Computed values

Crystal  Space group  System  Theory  Formation energy per atom [eV atom⁻¹]  measured
Rb6Ba14P6SI14  P-3  -  r²SCAN  -1.8  -
GaYSrTe4  P21/m  -  r²SCAN  -1.3  -
Si2Bi2Se  R-3m  -  r²SCAN+rVV10  0.2  -
BaLaO2  P-3m1  -  r²SCAN  -2.9  -
FeCsO2  Ima2  -  r²SCAN+U  -1.8  -
NbTaAg2Te5  C2/m  -  r²SCAN+rVV10  -0.3  -
Fe2AcGe2  C2/m  -  r²SCAN  -0.4  -
HfGe4Bi5  Pmm2  -  r²SCAN+rVV10  0.0  -
VRuAlO5  P21/c  -  r²SCAN+U  -2.3  -
GaSn4Sb  P63mc  -  r²SCAN+rVV10  0.0  -
Sc2FeTe4  C2/m  -  r²SCAN+rVV10  -1.0  -
MoSn3O6  P21  -  r²SCAN+rVV10  -1.6  -
Ag3AlGe2  Cmmm  -  r²SCAN  0.0  -
Sc2SiSe5  P-1  -  r²SCAN+rVV10  -1.3  -
Mg2BeB2C3  Amm2  -  r²SCAN+rVV10  0.0  -
TbMnAsTe  Pmmn  -  r²SCAN+rVV10  -1.2  -
Ga2Hf2N  P-3m1  -  r²SCAN  -0.9  -
Lu2NiO4  Pnma  -  r²SCAN+U  -3.0  -
RhZnLa2Se6  P1  -  r²SCAN+rVV10  -1.4  -
PtVO2  C2/m  -  r²SCAN+U  -1.7  -
GeIr2O7  C2221  -  r²SCAN+rVV10  -1.1  -
In11Cs8I  R-3c  -  r²SCAN+rVV10  -0.4  -
Ni3Ti2ZrAs  P1  spin-paired calculation  r²SCAN  -0.6  -
PtNi9  P4/mmm  -  r²SCAN  0.0  Pt0.1Ni0.9 (alloy, Fm-3m): formation enthalpy = -2.72 kJ/mol (298 K, solid solution, from solid Pt and Ni)